DFT results

In₂Ti₃ZrHf₂ (Fmmm) was studied in PET-OMat-S (machine-learned potential), where its volume equals 20 Å³ per atom.
ordered MgS₀.₅Se₀.₅ (Pmmn) was studied in GGA-PBEsol, where its volume equals 19 Å³ per atom.